{"formula": "missing O atom near the interface of amorphous HfO2 with amorphous SiO2", "case": "0.3 Å into the amorphous HfO2 from interface 1, total charge 0, reaction: the O vacancy + H2 → 2 H on its cations", "xc": "r²SCAN", "remark": "one path at one site in one model; the H2 is bound to the site; not checked against measurements", "energy of the transition state with respect to the neutral site plus free H2 [eV]": 0.72, "final-state energy on the reaction path, measured from the unreacted neutral site and isolated H2 [eV]": -0.65}